DFT results

* YZrIn2 [Cmmm]: DFT-r2SCAN worst-axis resistivity scaling figure of merit ρ_0 × λ 25.3 ×10⁻¹⁶ Ω m²